Computed values

Li2PbGeS3Se [Cm] / DFT (PBEsol) / atomic volume 21 A^3/atom
NaYSeTe [I212121], -1.6% biaxial strain in the (001) plane / PET-MAD-S 1.6 (machine-learned potential) / atomic volume 34 A^3/atom
stannite-type Cu2HgSnS4, ε_biax = +1.5% in the (001) plane / BEEF-vdW / atomic volume 23 A^3/atom
TaMo2W3 [P4/mmm] / r2SCAN meta-GGA / atomic volume 16 A^3/atom